crystal & case & method & remark & ¹⁷O C_Q [MHz] \\
\hline
amorphous InGaZnO4 (cooled at 270 K/ps) & O atom (bonded to 1 In, 1 Ga and 1 Zn at 1.82 to 2.06 Å), defect-free, quenched sample 5 & r²SCAN with semicore states & such values missed their lab check; a learned potential made the glass & 6.24 \\
a-In-Ga-O (cation ratio In:Ga = 1:2) & O atom (bonded to 2 In and 2 Ga; 3.09 Å from the defect) at an O vacancy holding one H (charge -1; as H on metal; the missing O was bonded to 2 In and 1 Ga; nearest metals Ga at 1.5 Å, In at 2.0 Å, In at 2.4 Å, Ga at 3.0 Å and Ga at 3.4 Å) & HSE06 on r²SCAN geometries & such values missed their lab check; a learned potential made the glass; metals trap two of the electrons, and in HSE06 such forms are almost never as stable as charge +1 & -2.28 \\